DFT results

When AlGaP2 in P-4m2 is calculated with GGA-PBEsol, the average volume per atom is 20.3 A^3/atom.
We ran RPBE on rhombohedral Sn₂AsI (11-20) in R-3m (d_slab = 8.5 Å) (remark: doubtful: it includes the strain energy of another functional's geometry) and found that its surface energy per unit area is 0.20 J/m2.
When I substituting for Se in Cd2SeTe in P-4m2 (1 in 8) is calculated with PET-OMat-S (machine-learned potential), the substitution energy E_sub is 0.28 eV.
When a neutral In-site vacancy (VIn) (site 3 of 5) in trigonal In₅AlN₆ in P3m1 (vs. pure elements, 36 atoms/cell) is calculated with SevenNet-l3i5 (machine-learned potential), the defect formation enthalpy ΔHf is 5.98 eV.
When ScInGa2N4 in Pm is calculated with r²SCAN (remark: doubtful: it includes the strain energy of another functional's geometry), the formation energy is -0.77 eV atom⁻¹.
When an isolated sheet of rhombohedral BiSbSe₂Te in R3m (1-layer) is calculated with PBEsol+D3(BJ) (remark: doubtful: it includes the strain energy of another functional's geometry), the formation energy is -0.13 eV atom⁻¹.
When rhombohedral Bi₃Se₄ in R-3m is calculated with LDA (VWN), the density of states within about 0.2 eV of the Fermi energy is 0.388 states/eV per atom.
When rhombohedral Sn₃Se₅S in R3 is calculated with PET-OMAD-S+D3(BJ) (machine-learned potential), the incompressibility is 47 GPa.
We ran DFT-LDA on tetragonal VCr₅Si₂ in P-4m2 and found that its density of states within about 0.4 eV of the Fermi energy is 0.638 states/eV per atom.
We ran GGA-PBEsol on hexagonal La₂Ni₂I (11-20) in P-6m2 (d_slab = 8.1 Å) and found that its electron work function is 3.09 eV.
We ran PBE+D3(BJ) on a neutral Ga interstitial in Ga4SeS3 in Pm (32-atom cell, from the pure elements) (remark: doubtful: it includes the strain energy of another functional's geometry) and found that its defect formation enthalpy ΔHf is 2.10 eV.
We ran GGA-PBEsol on tetragonal Co₂NiAl in I4/mmm and found that its density of states within about 0.2 eV of the Fermi energy is 1.161 states/eV per atom, its Fermi-surface average of vF is 2.285 10⁵ m/s, its spin polarisation of the electronic states near the Fermi level is -63.84 % and its max. atomic spin moment ms is 1.174 μ_B.
When a neutral O vacancy (next to 2 Al, 1 Ga and 1 Mg) in MgGaAlO4 in Imma (28-atom cell, from the pure elements) is calculated with LAK (remark: doubtful: it includes the strain energy of another functional's geometry), the defect formation enthalpy ΔHf is 6.72 eV.
We ran GGA-PBEsol on Ag at the Cu position (AgCu) in tetragonal SnCuPF in P4/mmm (12.5% Ag substitution) and found that its density of states within about 0.4 eV of the Fermi energy is 0.162 states/eV per atom.
When hexagonal FeSe (10-10) in P6₃/mmc (d_slab = 12.9 Å) is calculated with DFT-LDA (remark: doubtful: it includes the strain energy of another functional's geometry), the surface energy per unit area is 1.21 J/m2.
We ran optB88-vdW on a sheet of ZrSnSe4 in P2/m (1 layer) and found that its density of states within about 0.2 eV of the Fermi energy is 0.232 states/eV per atom.